Computed values

r2SCAN on HSE06 geometries gives a vacancy on the Sr sublattice in tetragonal STO (charge -1, spin 1/2, about C1 symmetry, nucleus: Sr with 12 O at 2.55 to 3.03 Å, 3.03 Å from the atom with the most spin) (remark: this charge is never the stable one; some of the distortion may be the host's own) a quadrupole coupling eQVzz/h of ⁸⁷Sr of 6.19 MHz and a net spin on the atom (in its Voronoi cell) of -0.003 electrons.